Computed values

monoclinic O6Pd2SeTe (Cm, no. 8), uniaxial [010] strain of +2%, laterally clamped by rev-vdW-DF2 → calculated bandgap energy 0.84 eV
cubic Hf3Ru (Pm-3n, no. 223) by HSE06 → calculated bandgap energy 0.00 eV
HfZrTiSe6 (P312), +0.5% biaxial strain in the (0001) plane by HSE06+D3 → calculated bandgap energy 0.77 eV
hexagonal InPd3Sn2 (P6/mmm, no. 191), P6/mmm ordering, 60% unlike pairs by HSE06 → calculated bandgap energy 0.00 eV